Crystal & Symmetry & Method & Reflectivity R(λ = 589 nm) [%] & n(589 nm) & Imaginary part of the refractive index at 589 nm & n(193 nm) & Imaginary part of the refractive index at 193 nm \\
\hline
rhombohedral SnHf₃Se₈ & R3̄m & BEEF-vdW & 34.88 & 2.968 & 1.577 & 1.917 & 2.236 \\